| Compound | Space group | System | Method | Remark | Result |
|---|---|---|---|---|---|
| (11-22) symmetric tilt grain boundary about [1-100] in h.c.p. Ru | - | pulled along its normal at 0 K with the lateral lattice held, 44-site bicrystal 4.7 Å across at its narrowest with boundaries 13 Å apart, 450 eV cutoff | PBEsol | not checked against measurements; usually a few % past an instability | highest normal stress reached in ideal tensile deformation 40.5 GPa |
| P | Cmce | black-phosphorus-type structure, axes a < c < b, in tension along [001], other stresses relaxed | rev-vdW-DF2 | the same calculation in r2SCAN+rVV10 missed its lab check | ideal tensile strength (first maximum of the true stress) 7.45 GPa |
| fcc Cu bicrystal with substitutional Si at its Σ5 (210)[001] symmetric tilt boundary | - | one Si atom per 0.14 nm² of boundary, pulled along its normal at 0 K with the lateral lattice held, 30-site bicrystal 3.6 Å across at its narrowest with boundaries 12 Å apart | r2SCAN | not checked against measurements; usually a few % past an instability | highest normal stress reached in ideal tensile deformation 17.4 GPa |
| GaSb | F-43m | in tension along [211], other stresses relaxed | PBEsol | the same calculation in r2SCAN missed its lab check | ideal tensile strength (first maximum of the true stress) 9.57 GPa |
| ZnCu | Pm-3m | in tension along [111], other stresses relaxed | RPBE | the same calculation in r2SCAN missed its lab check; in r2SCAN an instability sets in before the peak | ideal tensile strength (first maximum of the true stress) 12.1 GPa |
| NaCl | Fm-3m | in tension along [100], other stresses relaxed | RPBE | the same calculation in r2SCAN missed its lab check; in r2SCAN an instability sets in before the peak | ideal tensile strength (first maximum of the true stress) 1.62 GPa |
| HfB₂ | P6/mmm | AlB2-type structure, in tension along [2-1-10], other stresses relaxed | r2SCAN | this method missed its lab check; in r2SCAN an instability sets in before the peak | ideal tensile strength (first maximum of the true stress) 63.1 GPa; ideal strength to Young's modulus ratio 0.108 |
| NbN | Fm-3m | under a constant hydrostatic pressure of 4 GPa, in tension along [111], other stresses relaxed, stress and strain counted from the hydrostatic state | r2SCAN | not checked against measurements; in r2SCAN the structure is unstable, or nearly so, even before it's strained; another distortion may set in much earlier; earlier instabilities weren't tested | ideal tensile strength (first maximum of the true stress) 106.5 GPa; engineering strain corresponding to the ideal tensile strength 52.5 % |
| Sn substituting for Au at the Σ9 (221)[1-10] symmetric tilt grain boundary in fcc Au | - | one Sn atom per 0.51 nm² of boundary, pulled along its normal at 0 K with the lateral lattice held, 76-site bicrystal 5.8 Å across at its narrowest with boundaries 13 Å apart | RPBE | not checked against measurements; usually a few % past an instability | highest normal stress reached in ideal tensile deformation 5.7 GPa |
| ScN | Fm-3m | in tension along [110], other stresses relaxed | PBEsol | the same calculation in r2SCAN missed its lab check; in r2SCAN an instability sets in before the peak | ideal tensile strength (first maximum of the true stress) 47.9 GPa |
| Ni | Fm-3m | in tension along [211], other stresses relaxed | PBEsol | this method missed its lab check; in PBEsol an instability sets in before the peak | ideal tensile strength (first maximum of the true stress) 26.2 GPa; ideal strength to Young's modulus ratio 0.088 |
| Re | P6₃/mmc | in tension along [10-10], other stresses relaxed | r2SCAN | this method missed its lab check; in r2SCAN the structure is unstable, or nearly so, even before it's strained; earlier instabilities weren't tested | ideal tensile strength (first maximum of the true stress) 47.9 GPa; ideal strength to Young's modulus ratio 0.100 |
| InP | F-43m | ordered alloy with Mg on 1 of 8 In sites, neutral In7MgP8 cell of symmetry F-43m, in tension along [111], other stresses relaxed | PBEsol | not checked against measurements; earlier instabilities weren't tested | ideal tensile strength (first maximum of the true stress) 12.0 GPa; engineering strain corresponding to the ideal tensile strength 16.9 %; solute-induced relative change in the host's ideal strength in tension -3.9 % |
| SiC | F-43m | under a constant hydrostatic tension of 2 GPa, in tension along [100], other stresses relaxed, stress and strain counted from the hydrostatic state | PBEsol | not checked against measurements | ideal tensile strength (first maximum of the true stress) 89.1 GPa; engineering strain corresponding to the ideal tensile strength 32.5 % |
| GaN | P6₃mc | ordered alloy with Ge on 1 of 8 Ga sites, wurtzite structure, neutral Ga7GeN8 cell of symmetry P3m1, in tension along [0001], other stresses relaxed | PBEsol | not checked against measurements; earlier instabilities weren't tested | ideal tensile strength (first maximum of the true stress) 26.8 GPa; engineering strain corresponding to the ideal tensile strength 13.9 %; solute-induced relative change in the host's ideal strength in tension -20.1 % |
| HfSi₂ | Cmcm | C49 structure, axes c < a < b, in tension along [100], other stresses relaxed | PBEsol | the same calculation in r2SCAN missed its lab check; in r2SCAN an instability sets in before the peak | ideal tensile strength (first maximum of the true stress) 22.1 GPa |
| MgF2 | P42/mnm | rutile-type structure, in tension along [100], other stresses relaxed | PBEsol | the same calculation in r2SCAN missed its lab check | ideal tensile strength (first maximum of the true stress) 15.1 GPa |
| perfect crystal of C11b MoSi2 | - | pulled normal to (101) at 0 K with the lateral lattice held and no shear, in its smallest cell, which allows no slip | PBEsol | not checked against measurements | highest normal stress reached in ideal tensile deformation 42.7 GPa |
| W | Im-3m | ordered alloy with Pt on 1 of 16 W sites, neutral W15Pt cell of symmetry Pm-3m, in tension along [100], other stresses relaxed | RPBE | not checked against measurements; earlier instabilities weren't tested | ideal tensile strength (first maximum of the true stress) 19.1 GPa; engineering strain corresponding to the ideal tensile strength 12.5 %; solute-induced relative change in the host's ideal strength in tension -30.2 % |
| ZnS | P63mc | wurtzite structure, in tension along [2-1-10], other stresses relaxed | r2SCAN | this method missed its lab check | ideal tensile strength (first maximum of the true stress) 11.7 GPa; ideal strength to Young's modulus ratio 0.122 |
| Y₂O₃ | Ia-3 | bixbyite-type structure, in tension along [110], other stresses relaxed | RPBE | the same calculation in r2SCAN missed its lab check | ideal tensile strength (first maximum of the true stress) 14.7 GPa |
| ZrO₂ | P4₂/nmc | tetragonal structure, in tension along [110], other stresses relaxed | HSE06 on r²SCAN geometries | the same calculation in r2SCAN missed its lab check; in r2SCAN an instability sets in before the peak | theoretical tensile strength (estimated at the strain of the r2SCAN stress peak) 104.7 GPa |
| MgAl2O4 | Fd-3m | spinel structure, in tension along [100], other stresses relaxed | PBEsol | the same calculation in r2SCAN missed its lab check; in r2SCAN an instability sets in before the peak | ideal tensile strength (first maximum of the true stress) 24.9 GPa |
| Mo | Im-3m | ordered alloy with Sb on 1 of 16 Mo sites, neutral Mo15Sb cell of symmetry Pm-3m, in tension along [100], other stresses relaxed | PBEsol | not checked against measurements; earlier instabilities weren't tested | ideal tensile strength (first maximum of the true stress) 22.6 GPa; engineering strain corresponding to the ideal tensile strength 12.5 %; solute-induced relative change in the host's ideal strength in tension -24.9 % |